Fe3 Mn1 (space group Pm-3m) was studied in r2SCAN meta-GGA (remark: doubtful: it includes the strain energy of another functional's geometry), where its formation energy equals 0.68 eV/atom.
O8 Ti3 Zr1 (space group Cmmm) was studied in MACE-MPA-0 (machine-learned potential), where its formation energy equals -3.23 eV/atom.